Calculated properties

At the PET-OMat-S (machine-learned potential) level, the calcium gallium germanide Ca₅Ga₄Ge (P4/mmm) (remark: doubtful: it relaxed to a cell whose proportions differ from the given one's by over 8%) shows a bulk elastic modulus of 38 GPa.
According to r2SCAN meta-GGA, Ca₄Pd₃PtZn₂ intermetallic (C2) has a bulk elastic modulus of 73 GPa.
According to PET-OMat-S (machine-learned potential), the hafnium aluminum phosphide Hf₃AlP (Cmcm) has a bulk elastic modulus of 120 GPa.
According to SevenNet-0 (machine-learned potential), AsGaCl₆ (R3̄) has a bulk elastic modulus of 25 GPa.